DFT results

When a surface Ga atom (bonded to 3 O, and to S of the adsorbate; 0.1 Å below the adsorbate-free surface's top heavy atom) beside intact adsorbed EtSH on bare β-Ga2O3(010) (coverage 0.73 per nm²) is calculated with r2SCAN ΔSCF on r2SCAN+rVV10 geometries (remark: its lab check passed, but had no case like this; the surface is metastable, as it has a lower form; at best metastable, as a reacted form is lower), the Ga 2p3/2 relative binding energy (substrate line set to zero) is -0.17 eV, the initial-state part of BE(Ga 2p3/2) − BE(substrate Ga 2p3/2) is 0.03 eV and the final-state component of the Ga 2p3/2 CLS (referenced to the substrate line) is -0.20 eV.